When a vacancy on N's site in BN (F-43m) (charge +1) is calculated with r²SCAN (remark: a lower structure may have been missed; this charge state may not be the stable one), the boron–vacancy separation for the 4 closest boron atoms is 1.66 Å.